LDA predicts that Mg₃S₄Zn (space group #215) has an energy of mixing from ZnS and MgS in the F-43m structure of 19.99 meV/atom.